Calculated properties

Q: What does HSE06 give for MoNbO4 [I-4m2, tetragonal]?
A: The N(E) within ~0.4 eV of EF is 0.213 states/eV per atom.

Task: estimate the HSE06 result for a Na5HCl4(11-20) slab [R-3m, rhombohedral] (3.9 Å thick film).
Answer: slab thickness between the outermost nuclei 2.212 Å and minimum atomic pair distance r_min 2.129 Å

Q: What does r²SCAN give for CoRuZrSc [P4mm, tetragonal]?
A: The N(E) within ~0.4 eV of EF is 0.390 states/eV per atom, the spin polarization near the Fermi level is 24.70 % and the largest on-site spin moment is 1.242 μ_B.

Q: What does GGA-PBEsol give for Pd3AsSe [C2/m]?
A: The minimum atomic pair distance r_min is 2.381 Å.

Task: estimate the HSE06 result for Sn substituting for In in LaCuIn [P31m] (1 in 9).
Answer: N(E) within ~0.4 eV of EF 0.507 states/eV per atom

Task: estimate the GGA-PBEsol result for arsenic substituting for carbon (As_C) (site 2 of 2) in silver dicyanamide [Pnma, orthorhombic] (1 of 16 replaced).
Answer: net spin magnetisation per cell 1.001 μ_B and largest on-site spin moment 0.341 μ_B

Q: What does GGA-PBEsol give for a film with its surfaces parallel to the (0001) planes of NiPd3 (thickness ~9 Å, Pt replacing the outermost Pd atoms)?
A: The theoretical electronic band gap is 0.00 eV.

Task: estimate the r²SCAN result for scandium substituting for calcium (Sc_Ca) in Sn2PbCaO6 [Amm2, orthorhombic] (16.7% Sc doping).
Answer: lattice constant a 3.834 Å, lattice parameter b 7.780 Å, unit-cell edge length c 9.487 Å, average distance from the dopant site to its 8 nearest neighbors 2.329 Å and lattice volume change on a per-atom basis -0.080 %